First-principles data

compound; theory; result
trigonal La2O3(01-11)/tetragonal LaOF(101) junction, coincidence cell 2; r2SCAN+rVV10 with HSE06 band edges; "VBO (La2O3 relative to LaOF) 0.0168 eV; CBO (La2O3 relative to LaOF) -1.10 eV"
F-43m SiGe(110) on R-3 CaSnO3(10-14); r2SCAN+rVV10 with HSE06 band edges; "VBO (SiGe relative to CaSnO3) 3.85 eV; CBO (SiGe relative to CaSnO3) 0.0523 eV"
antifluorite Li2O(111)/hexagonal MoSe2(0001) junction; r2SCAN+rVV10 with HSE06 band edges; "VBO (Li2O relative to MoSe2) -0.455 eV; CBO (Li2O relative to MoSe2) 4.81 eV"
tetragonal MgF2(110)/orthorhombic Zn2SnO4(100) [spinel (110)] junction, coincidence cell 2; r2SCAN+rVV10 with HSE06 band edges; "VBO (MgF2 relative to Zn2SnO4) -3.86 eV; CBO (MgF2 relative to Zn2SnO4) 2.96 eV"
cubic CaS(100)/tetragonal PbTiO3(100) junction; r2SCAN+rVV10 with HSE06 band edges; "VBO (CaS relative to PbTiO3) 0.991 eV; CBO (CaS relative to PbTiO3) 1.53 eV"
cubic LiCl(100)/tetragonal SrO2(001) junction, coincidence cell 2; r2SCAN+rVV10 with HSE06 band edges; "VBO (LiCl relative to SrO2) -1.47 eV; CBO (LiCl relative to SrO2) 1.72 eV"
P-3m1 SnS2(0001) on R-3 ScCl3(0001); r2SCAN+rVV10 with HSE06 band edges; "VBO (SnS2 relative to ScCl3) 1.61 eV; CBO (SnS2 relative to ScCl3) -1.26 eV"
cubic NaF(100)/orthorhombic Ca2SnO4(010) junction, coincidence cell 2; r2SCAN+rVV10 with HSE06 band edges; "VBO (NaF relative to Ca2SnO4) -2.36 eV; CBO (NaF relative to Ca2SnO4) 2.00 eV"